* tetragonal Hg2SnGeP4 (I-4, No. 82): r2SCAN energy of formation -0.01 eV per atom
* tetragonal Mn2OsAl3 (P4/mmm, No. 123): LDA (remark: doubtful: it includes the strain energy of another functional's geometry) energy of formation -0.22 eV per atom
* tetragonal Zr4SiGe (I422, No. 97): PBEsol density of states within about 0.4 eV of the Fermi level 0.575 states/eV per atom, highest zone-centre vibration of the computed cell 325.1 cm⁻¹, energy of mixing from Zr2Si and Zr2Ge in the I4/mcm structure 2.696 meV/atom
* orthorhombic Sn5Ge4Si (Imm2, No. 44): PBEsol density of states within about 0.2 eV of the Fermi level 0.095 states/eV per atom